At the PET-MAD-S 1.6 (machine-learned potential) level, neutral Ti(Ta) (site 2 of 4) in Ta5Ti3C8 in C222 (32-atom cell, from the pure elements) shows a formation energy E_f of -0.7 eV.
At the optB88-vdW level, neutral Sc(i) in BaScB2O6 in R-3 (30-atom cell, from the pure elements) (remark: doubtful: it includes the strain energy of another functional's geometry) shows a formation energy E_f of -8.1 eV.
At the DFT (PBEsol) level, neutral Co(Si) (next to 5 Co, 2 Fe and 6 Si) in FeCo3Si4 in R3 (32-atom cell, from the pure elements) shows a formation energy E_f of 2.1 eV.
At the DFT (PBEsol) level, neutral Ti(Al) in gamma TiAl (32-atom cell, Al-rich) shows a formation energy E_f of 1.8 eV.